We ran PBEsol on HSE06 geometries on vanadium replacing Ti in anatase TiO₂ (0 charge state, S = 1/2, symmetry close to Cs) and found that its integrated spin density summed over all O sites is 0.00 electrons, its integrated spin density summed over all Ti sites is 0.20 electrons and its integrated spin density summed over all V sites is 0.79 electrons.